Compound & Symmetry & System & Functional & Remark & Result \\
\hline
(11$\bar{2}$0) TaNbC$_{2}$ surface & R$\bar{3}$m & 7.9 Å thick & PBEsol & - & surface energy per unit area 3.6 J m-2 \\
GaScPN & I-4m2 & - & PBE & doubtful: the average over energy may be far from the value at the Fermi level itself, and can even change the other way & DOS near E$_{F}$ (about ±0.4 eV) 0.207 states/eV per atom \\
(11$\bar{2}$0) MnMoN$_{2}$ surface & P6$_{3}$/mmc & 4.2 Å thick & PBE & - & magnetization M 0.4 μB/atom \\
Pb$_{2}$Pd$_{3}$As & R$\bar{3}$m & neutral antisite lead on the palladium sublattice, 24-atom supercell, elemental reference states & PBE & - & E$_{form}$ 1.4 eV \\
Sn2Si3Ge5 & Cm & neutral Si vacancy (site 1 of 2), 30-atom cell, from the pure elements & PBEsol & doubtful & E$_{form}$ 2.0 eV \\
NaLaZr$_{2}$O$_{6}$ & I$\bar{4}$2m & - & PBE+rVV10L & - & calculated VBM–CBM gap 3.7 eV \\
Cd5ZnSSe5 & Cm & - & RPBE & - & calculated max. energy gap near E$_{F}$ 0.741 eV; calculated HOMO-LUMO energy gap ΔE$_{HL}$ 0.741 eV \\
In3PAs2 & I-4m2 & - & r2SCAN & - & volume 28 Å3/atom \\